Computed values

optB88-vdW//rev-vdW-DF2 run on surface decomposition of AlFI* to AlF* + I* on the Al termination of NiAl(100) (remark: the same calculation in rev-vdW-DF2 missed its lab check; the saddle is mainly another motion than the bond's breaking) finished: intrinsic activation energy of the surface step, from the adsorbed reactant = 0.03 eV
rev-vdW-DF2 run on reaction O2* → 2 O* on Al/Cu-terminated θ-CuAl2(101) (remark: this method missed its lab check; it probably has a faster way to split) finished: intrinsic activation energy of the surface step, from the adsorbed reactant = 0.05 eV, transition-state energy referenced to the vapor-phase reactant = -3.01 eV
r2SCAN+rVV10//rev-vdW-DF2 run on the reaction MoCp2Cl2* → MoCp2Cl* + Cl* on Mo(110) precovered with 11.4 Si per nm², 1.75 nm² cell (remark: the same calculation in rev-vdW-DF2 missed its lab check on clean surfaces' barriers; the surface itself rearranges) finished: intrinsic activation energy of the surface step, from the adsorbed reactant = 0.30 eV
rev-vdW-DF2 run on the reaction SiH3Cl* → SiH2Cl* + H* on Si-terminated IrSi(011) (axes b < a < c) precovered with 5.1 F per nm², 1.57 nm² cell (remark: this method missed its lab check on clean surfaces' barriers; it may split as it lands) finished: intrinsic activation energy of the surface step, from the adsorbed reactant = 0.08 eV
r2SCAN+rVV10//rev-vdW-DF2 run on decomposition of Si3H8* to SiH3SiH2* + SiH3* on CO-covered Ni/Si-terminated NiSi(111) at 8.6 CO/nm², surface cell area 1.16 nm² (remark: the same calculation in rev-vdW-DF2 missed its lab check on clean surfaces' barriers; the surface itself rearranges; the barrier may be too high, as the path starts above the reactants' lowest state; the layer rearranges into a higher form than its reference, and a lower one may exist) finished: intrinsic activation energy of the surface step, from the adsorbed reactant = 3.57 eV
r2SCAN+rVV10//rev-vdW-DF2 run on the reaction CHCHNH2* → CHCHNH* + H* on Co/Si-terminated CoSi2(110) (remark: the same calculation in rev-vdW-DF2 missed its lab check) finished: intrinsic activation energy of the surface step, from the adsorbed reactant = 1.09 eV
RPBE//rev-vdW-DF2 run on H transfer to the surface (SiH3N(CH3)2* → SiH2N(CH3)2* + H*) on the Si-terminated TaSi2(10-12) slab with a preadsorbed Ta layer of 17.7 atoms nm⁻², surface cell area 1.53 nm² (remark: an adsorbed state may be short-lived; it may split as it lands; the layer has a lower arrangement that the search missed) finished: intrinsic activation energy of the surface step, from the adsorbed reactant = 0.29 eV
r2SCAN+rVV10//rev-vdW-DF2 run on dissociation step *CHNC → *CH + *CN on the (111) facet of Pt (remark: the same calculation in rev-vdW-DF2 missed its lab check) finished: intrinsic activation energy of the surface step, from the adsorbed reactant = 0.81 eV
r2SCAN+rVV10//rev-vdW-DF2 run on dissociation of adsorbed Al(CH2CHCH2) into adsorbed Al and adsorbed CH2CHCH2 on Al-terminated Ni2Al3(10-11) (remark: the same calculation in rev-vdW-DF2 missed its lab check) finished: intrinsic activation energy of the surface step, from the adsorbed reactant = 0.82 eV
rev-vdW-DF2 run on decomposition of chemisorbed HI into hydrogen and iodine adatoms on Ir(111) pre-covered with 5.8 iodine atoms per nm², surface cell area 1.03 nm² (remark: this method missed its lab check on clean surfaces' barriers) finished: intrinsic activation energy of the surface step, from the adsorbed reactant = 0.14 eV, reverse activation energy relative to the separately adsorbed products = 1.05 eV
r2SCAN+rVV10//rev-vdW-DF2 run on SiH3Cl* → SiH3* + Cl* step on a RhSi(011) surface (MnP type, b < a < c) terminated by Si and precovered with 12.6 Si atoms per nm², surface cell area 1.58 nm² (remark: the same calculation in rev-vdW-DF2 missed its lab check on clean surfaces' barriers; the search may have missed a lower arrangement of the layer) finished: intrinsic activation energy of the surface step, from the adsorbed reactant = 0.47 eV, transition-state energy referenced to the vapor-phase reactant = 0.10 eV
rev-vdW-DF2 run on the reaction SiCl3OC(CH3)(CHC(CH3)(O))* → SiCl2OC(CH3)(CHC(CH3)(O))* + Cl* on Sc/Si-terminated ScSi(010) (axes c < a < b) (remark: this method missed its lab check; a lower, chelated state may have been missed; it probably has a faster way to split) finished: intrinsic activation energy of the surface step, from the adsorbed reactant = 0.08 eV